DFT results

1. Cu₃Ru₄O₁₂ (Im3̄, cubic): r²SCAN magnetic moment at the Cu site -0.33 μB, magnetic moment at the Ru site 1.13 μB, magnetic moment at the O site 0.16 μB
2. C2H7O8P2Yb (P-1): r2SCAN+rVV10 magnetic moment at the Yb site 0.95 μB
3. BaMgRhAl2 (P4/mmm): r²SCAN magnetic moment at the Ba site 0.12 μB, magnetic moment at the Rh site 0.16 μB
4. VRhPt₂ (Ama2, orthorhombic): r²SCAN magnetic moment at the V site 0.90 μB, magnetic moment at the Rh site -0.50 μB
5. Fr₃VBr₆ (R3̄c, rhombohedral): r2SCAN+U+rVV10 magnetic moment at the V site 1.86 μB
6. C₃₀H₂₆MnN₄O₄S₂ (P1̄, triclinic): r2SCAN+rVV10 magnetic moment at the Mn site 4.15 μB
7. Na₄Cr₃USe₈ (R3̄m, rhombohedral): r²SCAN magnetic moment at the Cr site 3.19 μB, magnetic moment at the U site 2.17 μB
8. CsCo₂PuCl₈ (R32, rhombohedral): r2SCAN+U+rVV10 magnetic moment at the Co site 2.55 μB, magnetic moment at the Pu site -4.69 μB